Within hybrid DFT (HSE06), CsMgBr3 (Pm-3m) is found to have a theoretical min. direct gap of 4.22 eV.

hexagonal PbF4 (lead fluoride) (P62, no. 171) was studied in hybrid DFT (HSE06), where its theoretical min. direct gap equals 3.18 eV.

Within DFT (PBE), cubic TlF3 (thallium fluoride) (Im-3, no. 204) (spin polarization neglected) is found to have a theoretical min. direct gap of 1.61 eV.

Within PBE0, cubic Cs2PbCdF6 (cesium lead cadmium fluoride) (Fm-3m, no. 225) is found to have a theoretical min. direct gap of 6.68 eV, a mass density of 5.67 g cm⁻³ and a ΔE vs. competing phases of 0 meV atom⁻¹.

Within r2SCAN+rVV10, RbLiMn2Bi2 (P4/nmm) is found to have a theoretical min. direct gap of 0.96 eV.

triclinic Na5Co2F12 (sodium cobalt fluoride) (P1, no. 1) was studied in r2SCAN+U, where its theoretical min. direct gap equals 1.37 eV.

As measured, CuGaGeS4 (tetragonal) has a density of 3.83 g/cm³ (directly measured). Within r2SCANh, monoclinic CuGaGeS4 (P2, no. 3) is found to have a theoretical min. direct gap of 2.29 eV and a mass density of 3.91 g cm⁻³.

rhombohedral Ba2SbCl (R-3m, no. 166) was studied in hybrid DFT (HSE06), where its theoretical min. direct gap equals 1.54 eV.

monoclinic Pb2ReO4F3 (Cc, no. 9) was studied in hybrid DFT (HSE06), where its theoretical min. direct gap equals 4.88 eV.

Within hybrid DFT (HSE06), CsHgOF (C2/m) is found to have a theoretical min. direct gap of 3.90 eV, a mass density of 5.27 g cm⁻³ and a ΔE vs. competing phases of 48 meV atom⁻¹.

hexagonal KCaLaF6 (potassium calcium lanthanum fluoride) (P-6, no. 174) was studied in hybrid DFT (HSE06), where its theoretical min. direct gap equals 9.40 eV.

Within hybrid DFT (HSE06), trigonal LiLuP2Se6 (P-31c, no. 163) is found to have a theoretical min. direct gap of 2.80 eV.

rhombohedral Zn2P2Se6 (R-3, no. 148) was studied in hybrid DFT (HSE06), where its theoretical min. direct gap equals 2.49 eV.

Within r2SCAN+U, monoclinic Y2CoTiO6 (yttrium cobalt titanium oxide) (P21/c, no. 14) is found to have a theoretical min. direct gap of 2.94 eV.

Experiment gives Li2SiO3 (Cmc21) a density of 2.48 g/cm³. monoclinic Li2SiO3 (Cc, no. 9) was studied in hybrid DFT (HSE06), where its theoretical min. direct gap equals 7.28 eV, its mass density equals 2.53 g cm⁻³ and its ΔE vs. competing phases equals 37 meV atom⁻¹.

2H-CoO2H was studied in DFT (PBE), where its theoretical min. direct gap equals 0.96 eV.

Within HSEsol, rhombohedral KLiCd3S4 (potassium lithium cadmium sulfide) (R3m, no. 160) is found to have a theoretical min. direct gap of 2.25 eV.

triclinic RuSi4P4 (P1, no. 1) was studied in hybrid DFT (HSE06), where its theoretical min. direct gap equals 2.43 eV.

AgTe3I (Pmna) was studied in hybrid DFT (HSE06), where its theoretical min. direct gap equals 1.58 eV.

Within DFT (r2SCAN), cubic CuFe3TiS4 (copper iron titanium sulfide) (P-43m, no. 215) is found to have a theoretical min. direct gap of 0.56 eV.

rhombohedral LiAlC (lithium aluminum carbide) (R-3m, no. 166) was studied in hybrid DFT (HSE06), where its theoretical min. direct gap equals 2.58 eV.

orthorhombic LiLuO2 (lithium lutetium oxide) (Pnma, no. 62) was studied in hybrid DFT (HSE06), where its theoretical min. direct gap equals 6.14 eV, its mass density equals 7.56 g cm⁻³ and its ΔE vs. competing phases equals -23 meV atom⁻¹.

Within hybrid DFT (HSE06), orthorhombic SiH2Cl2 (Cmcm, no. 63) is found to have a theoretical min. direct gap of 6.92 eV.

Within hybrid DFT (HSE06), tetragonal RbNa2VO4 (rubidium sodium vanadium oxide) (I-42m, no. 121) is found to have a theoretical min. direct gap of 5.51 eV.

Within hybrid DFT (HSE06), monoclinic RbBe2CN3 (C2, no. 5) is found to have a theoretical min. direct gap of 2.63 eV.

tetragonal CsMgTaO4 (cesium magnesium tantalum oxide) (I-4, no. 82) was studied in hybrid DFT (HSE06), where its theoretical min. direct gap equals 5.70 eV.

monoclinic Ca3Bi6Te2Cl8 (C2/m, no. 12) (spin polarization neglected) was studied in r2SCAN+rVV10, where its theoretical min. direct gap equals 1.56 eV.

Within hybrid DFT (HSE06), RbK2VO4 (Cc) is found to have a theoretical min. direct gap of 5.58 eV.

rhombohedral Cs4Al3Cl13 (cesium aluminum chloride) (R3, no. 146) was studied in hybrid DFT (HSE06), where its theoretical min. direct gap equals 6.12 eV.

Within hybrid DFT (HSE06), rhombohedral Li2SrCaF6 (lithium strontium calcium fluoride) (R3, no. 146) is found to have a theoretical min. direct gap of 9.43 eV, a mass density of 3.58 g cm⁻³ and a ΔE vs. competing phases of 77 meV atom⁻¹.

trigonal ZnHfTeO6 (P312, no. 149) was studied in r2SCANh, where its theoretical min. direct gap equals 4.91 eV, its theoretical Eg^SOC equals 4.49 eV, its mass density equals 7.63 g cm⁻³ and its ΔE vs. competing phases equals 7 meV atom⁻¹.

When CaPo (Fm-3m) is measured, the density is 6.04 g/cm³ (halite type). Within HSEsol, CaPo (Fm-3m) is found to have a theoretical min. direct gap of 2.44 eV, a mass density of 6.09 g cm⁻³ and a ΔE vs. competing phases of -441 meV atom⁻¹.